First-principles data

- AlNbO4 (Cmmm): LDA (VWN) electron effective mass m* 0.85 m_0
- Hf2BiKO6 (Pmm2, No. 25): RPBE electron effective mass m* 1.30 m_0
- cubic boron arsenide (F-43m, No. 216), sheared by +2.25% between the [110] and [001] axes: GFN1-xTB (tight binding) (remark: doubtful) electron effective mass m* 0.35 m_0
- norsethite MgBaC2O6 (R-3m, No. 166), +0.75% biaxial strain parallel to (10-10): PBE+D3 electron effective mass m* 0.97 m_0